[r2SCAN] CrCo2Rh9 intermetallic (P4/mmm): formation energy = -0.04 eV/atom
[r2SCAN+U] cerium plutonium oxide (Ce6PuO12) (R-3): formation energy = -3.80 eV/atom
[r2SCAN] lanthanum palladium copper antimonide (La2Pd4CuSb3) (P-4m2): formation energy = -0.89 eV/atom
[r2SCAN] Sc2PtAg intermetallic (Fm-3m): formation energy = -0.82 eV/atom
[r2SCAN] scandium zirconium manganese arsenide (Sc3Zr3MnAs2) (P-62m): formation energy = -0.70 eV/atom
[r2SCAN+rVV10] potassium scandium indium bromide (KScIn2Br6) (R-3): formation energy = -1.45 eV/atom
[r2SCAN] CoAgSn4 (C2/c): formation energy = 0.15 eV/atom
[r2SCAN+rVV10] C21H17ClFN3O2 (P1): formation energy = -0.13 eV/atom
[r2SCAN] silver americium selenide (Ag3AmSe3) (R-3): formation energy = -0.74 eV/atom
[r2SCAN+U+rVV10] Rb3FeCl5 (I422): formation energy = -1.92 eV/atom
[r2SCAN] Ti6ZnSn intermetallic (Pm-3): formation energy = -0.20 eV/atom
[r2SCAN+rVV10] Ra3SrPo4 (Cmmm): formation energy = -1.74 eV/atom